{"formula": "carbon substituting for oxygen together with added hydrogen near the amorphous SiO2/amorphous InGaZnO4 interface", "case": "1.2 Å into the amorphous SiO2 from interface 1", "xc": "TASK", "remark": "one site in one model; shallow levels aren't counted; the passivant doesn't stay bonded at the defect; includes a wider rearrangement of the stack", "stable charge state at the VBM of amorphous InGaZnO4 [e]": 5, "stable charge state with the Fermi level at the conduction band minimum of a-InGaZnO4 [e]": -1}